Computed values

According to r²SCAN, MgCuO2 (P-6m2) (-1% biaxial strain in the (0001) plane) (remark: doubtful: the k-mesh, or the interpolation on it, may be too coarse) has a strain energy per atom of 1.751 meV/atom.

According to rVV10, GeBi4Te7 (P-3m1) (uniaxial ε_[1-100] = -2.25%, ε⊥ = 0) has a strain energy per atom of 4.093 meV/atom and a uniaxial stress (+ tensile, − compressive) of -1.713 GPa.

At the SevenNet-l3i5 (machine-learned potential) level, Ba2Sr2MoRuO8 (Amm2) (biaxial ε∥ = +1%, (001) plane) shows a strain energy per atom of 2.066 meV/atom and a mean in-plane normal stress in the tension-positive convention of 2.088 GPa.

At the PBEsol level, Mg2SSe (P-4m2) (-1% uniaxial strain along [110]) shows a strain energy per atom of 0.196 meV/atom and a uniaxial stress (+ tensile, − compressive) of -0.247 GPa.

According to PET-OMat-S (machine-learned potential), Zn3P2O8 (C2/c) (uniaxial strain ∥ [010]: +0.8%) has a strain energy per atom of 0.176 meV/atom and a uniaxial stress (+ tensile, − compressive) of 0.531 GPa.

According to SevenNet-l3i5+D3(BJ) (machine-learned potential), In6GaAlN8 (Pm) (biaxial ε∥ = -1.5%, (001) plane) has a strain energy per atom of 5.595 meV/atom and a mean in-plane normal stress in the tension-positive convention of -4.197 GPa.

At the GFN1-xTB (tight binding) level, Ni4GeSi3 (Pm) (-1.5% biaxial strain in the (001) plane) (remark: doubtful: it relaxed to a cell whose proportions differ from the given one's by over 8%) shows a strain energy per atom of 2.576 meV/atom and a mean in-plane normal stress in the tension-positive convention of -1.794 GPa.

At the EAM (force field) level, Ti3Pb (P63/mmc) (biaxial ε∥ = +2.4%, (0001) plane) shows a strain energy per atom of 5.990 meV/atom and a mean in-plane normal stress in the tension-positive convention of 1.685 GPa.

According to GFN1-xTB (tight binding), w-InN (biaxial ε∥ = +0.75%, (10-10) plane) has a strain energy per atom of 0.771 meV/atom and a mean in-plane normal stress in the tension-positive convention of 0.939 GPa.

At the rigid-ion Morse (force field) level, BaSrZrTiO6 (Pmm2) (+3% biaxial strain in the (001) plane) (remark: doubtful) shows a strain energy per atom of 24.73 meV/atom and a mean in-plane normal stress in the tension-positive convention of 9.075 GPa.

According to rev-vdW-DF2, h-BN (P63/mmc) (+2% uniaxial strain along [11-20]) has a strain energy per atom of 8.904 meV/atom and a uniaxial stress (+ tensile, − compressive) of 15.99 GPa.

According to PET-MAD-S 1.6 (machine-learned potential), SiCO4 (P21) ((010) plane strained biaxially by +2.4%, remaining dimensions unchanged) has a strain energy per atom of 6.547 meV/atom and a mean in-plane normal stress in the tension-positive convention of 3.963 GPa.